DFT results

Crystal  Space group  Theory  Remark  Maximum zone-center phonon frequency (no LO-TO splitting) [cm-1]
CaSn₂  P-3m1, no. 164  r2SCAN meta-GGA  without LO-TO splitting  163
IrPd₃  Pm-3m, no. 221  vdW-DF-cx  without LO-TO splitting  239